Calculated properties

r²SCAN ΔSCF on r²SCAN+rVV10 geometries predicts that a surface Ir atom (bonded to 9 Ir, and to O of the adsorbate; level with the adsorbate-free surface's top heavy atom; one of 2 alike) beside intact adsorbed W(CO)6 on adsorbate-free Ir(111) (adsorbed at an areal density of 0.98/nm²) (remark: its lab check passed, but had no case like this; at best metastable, as a reacted form is lower) has an Ir 4f7/2 core-level binding energy (CLBE, Fermi-level reference, aligned to one measured peak) of 60.58 eV, a ΔE_B(Ir 4f7/2) relative to the substrate line of -0.23 eV, an Ir 4f7/2 core-level shift excluding final-state screening, relative to the same line of the substrate of -0.24 eV and a relaxation contribution to the Ir 4f7/2 chemical shift with respect to the substrate peak of 0.01 eV.